{"compound": "orthorhombic Nb2 Ni1 Si2", "space_group": "Immm", "method": "r2SCAN", "⟨V_Bader⟩(Nb) [Å^3]": 14.3, "⟨V_Bader⟩(Ni) [Å^3]": 13.3, "⟨V_Bader⟩(Si) [Å^3]": 14.4}
{"compound": "orthorhombic FrCuCm2S4", "space_group": "Cmcm", "method": "r2SCAN+rVV10", "average volume per atom [A^3/atom]": 25.4}